* stannite Cu<sub>2</sub>ZnSiSe<sub>4</sub>: r2SCAN (remark: signs depend on the cell's orientation) electrons' part of the Pockels coefficient (r63) 1.82 pm/V, electrons' part of the Pockels coefficient (r41) 1.70 pm/V
* Te2SO7 [Pmn21]: r²SCAN and r²SCAN+rVV10 (remark: signs depend on the cell's orientation) electrons' part of the Pockels coefficient (r33) -2.14 pm/V, electrons' part of the Pockels coefficient (r23) -1.21 pm/V, electrons' part of the Pockels coefficient (r13) 0.37 pm/V, electrons' part of the Pockels coefficient (r42) -1.16 pm/V, electrons' part of the Pockels coefficient (r51) 0.38 pm/V